| crystal | case | functional | d_min(Mg-Cu) [Å] | Bader charge of the Mg solute [e] | expansion normal to the boundary relative to the clean boundary [Å] |
|---|---|---|---|---|---|
| Mg solute at the Σ13(510)[001] symmetric tilt grain boundary of fcc Cu | substitutional at Cu site, 3.07 solute atoms/nm² | r2SCAN meta-GGA | 2.68 | 1.60 | 0.10 |